CaZrAsPO8 [Cm] | HSE06 | mixing energy relative to CaZrP2O8 and CaZrAs2O8 in the C2/m structure: 5.305 meV atom⁻¹